Computed values

cubic MgPd(110)/InSe(0001) [P63/mmc] interface by r2SCAN+rVV10 => closest atomic contact across the interface 2.56 Å, interfacial dipole -0.39 eV
AlB2-type YSi2(10-10)/trigonal La2O2Se(01-11) interface by r2SCAN+rVV10 => closest atomic contact across the interface 1.82 Å, interfacial dipole 1.59 eV
P-3m1 Ti2O(01-11) on Pnnm RuAs2(010) by r2SCAN+rVV10 => closest atomic contact across the interface 2.52 Å, interfacial dipole -1.33 eV
β-Mo2N(001)/SnSe(010) [Cmcm] interface by r2SCAN+rVV10 => closest atomic contact across the interface 2.75 Å, interfacial dipole 0.00 eV
cubic LuRh2(111)/cubic CdTe(110) interface by r2SCAN+rVV10 => closest atomic contact across the interface 2.53 Å, interfacial dipole -0.29 eV
cubic DyH2(111)/cubic GeTe(111) interface by r2SCAN+rVV10 => closest atomic contact across the interface 2.56 Å, interfacial dipole -1.17 eV
cubic C(110)/cubic BeSe(110) interface by r2SCAN+rVV10 => closest atomic contact across the interface 1.76 Å
orthorhombic NiGe(001)/hexagonal WSe2(0001) interface by r2SCAN+rVV10 => closest atomic contact across the interface 2.89 Å, interfacial dipole 0.28 eV
marcasite-type CuSe2(101)/cubic Si(100) interface by r2SCAN+rVV10 => closest atomic contact across the interface 2.22 Å, interfacial dipole 0.55 eV
C15 NdPt2(100)/tetragonal Cu2ZnGeS4(001) interface by r2SCAN+rVV10 => closest atomic contact across the interface 2.48 Å, interfacial dipole -1.25 eV
Fm-3m Co2MnSi(110) on P4/nmm SrTiN2(001) by r2SCAN+rVV10 => closest atomic contact across the interface 1.97 Å, interfacial dipole 2.64 eV
body-centered tetragonal In(101)/trigonal SrMg2As2(0001) interface by r2SCAN+rVV10 => closest atomic contact across the interface 2.95 Å, interfacial dipole 0.73 eV
cubic TaC(100)/hexagonal MoTe2(0001) interface by r2SCAN+rVV10 => closest atomic contact across the interface 3.07 Å, interfacial dipole -0.57 eV
bcc Ta(111)/hexagonal Sc2O2S(0001) interface by r2SCAN+rVV10 => closest atomic contact across the interface 2.01 Å, interfacial dipole 0.50 eV
tetragonal Ba2Nb5O9(001)/orthorhombic Sr2Ge(001) interface by r2SCAN+rVV10 => closest atomic contact across the interface 2.43 Å, interfacial dipole 0.78 eV
Fm-3m ThN(100) on P4/nmm SnO(001) by r2SCAN+rVV10 => closest atomic contact across the interface 3.42 Å, interfacial dipole -1.54 eV